pristine monoclinic HfO₂(001), Si atom (bonded to 3 H and Si, and to O and Hf of the surface) of intact adsorbed Si2H6, coverage = 0.95/nm2 by HSE06 ΔSCF on r2SCAN+rVV10 geometries (remark: its lab check passed, but had no case like this; the surface is metastable, as it has a lower form; at best metastable, as a reacted form is lower; a bond of the surface opens) → core-level Si 2p3/2 binding energy (from the vacuum level of the adsorbate-free surface, calibrated to one measured line) 107.04 eV
HfZrO₄ (Pc), carbon-magnesium pair (C_{O}–Mg_{Hf}), polar orthorhombic phase, Hf and Zr in alternate (001) planes, charge -1, at a 3-fold site of O, C1 symmetry, atom: the defect's C, with 1 O, 1 Hf, 1 Mg and 2 Zr as neighbours by r²SCAN → on-site force constant (stiffest axis, with all other atoms held) 29.7 eV/Å², on-site force constant (middle axis, with all other atoms held) 13.0 eV/Å², on-site force constant (softest axis, with all other atoms held) 8.21 eV/Å²
W(110) (clean surface), Cl atom (bonded to Si, and to W of the surface; one of 3 alike) of intact adsorbed SiCl4, coverage = 0.88/nm2 by PBEsol ΔSCF on r2SCAN+rVV10 geometries (remark: its lab check passed, but had no case like this; at best metastable, as a reacted form is lower) → core-level Cl 2p3/2 binding energy (from the Fermi level, calibrated to one measured line) 200.61 eV
zincblende SiGe, manganese-for-silicon substitution, an ordered alloy, charge 0, spin 3/2, about C3v symmetry, nucleus: Ge with 4 Si at 2.40 to 2.41 Å, 6.05 Å from the atom with the most spin, mean of 6 alike by HSE (remark: may be spin-contaminated; sensitive to the k-mesh; the isotropic part lacks core polarization) → isotropic ⁷³Ge hyperfine coupling a 0.71 MHz, axial ⁷³Ge hyperfine coupling b (A∥ = a + 2b) 0.54 MHz